DFT results

(2×1)-reconstructed Si(001) with all other surface sites left bare, band of the Si-Cl stretch of Cl bonded to Si (mixed with the motion of the slab's own bonds; one mode per cell) at the reacting site before the step Cl* + H* → HCl(g) (at the two atoms of one dimer (Si-Cl and Ge-H)), A_cell = 2.4 nm²; r2SCAN+rVV10; harmonic wavenumber 518 cm-1; harmonic wavenumber with D in place of H 531 cm-1
bare α-quartz SiO2(0001), closed by siloxane bridges, gain peak (mostly the N-C stretch of CH2 bonded to C and N) in the infrared difference spectrum (after less before, reacting groups only, field normal to the surface, 20 cm-1 line width) of the step Hf(NEtMe)4 → Hf(NEtMe)3* + NEtMe*, A_cell = 1.4 nm²; r2SCAN+rVV10 (remark: such values missed their lab check in r2SCAN+rVV10; the product may have lower forms); harmonic wavenumber 1185 cm-1
β-Si3N4(0001) surface terminated with 6.0 NH2 and 6.0 NH per nm², band of the rock of NH2 bonded to Si (the lower in wavenumber of 2 such; one mode per cell) at the reacting site after the step N-H* + HfCp(NMe2)3 → N-Hf(C5H5)(NMe2)2* + HNMe2, A_cell = 1.5 nm²; DFT-PBEsol (remark: such values missed their lab check in r2SCAN+rVV10; the product may have lower forms; less sure, as it couples to atoms that were held); harmonic wavenumber 840 cm-1
o-HfO2 (Pca21), Al–Si complex (AlHf–SiHf), charge -3, C1 symmetry, local vibrational mode: the 2nd highest of 2; HSE06 at r2SCAN's lattice (remark: its lab check passed, but had no case like this; may lie within the host's longitudinal optical band); harmonic wavenumber 830 cm-1